Calculated properties

DFT (r2SCAN) run on BaLa2O4 (space group Cmcm) finished: bulk modulus B0 = 99 GPa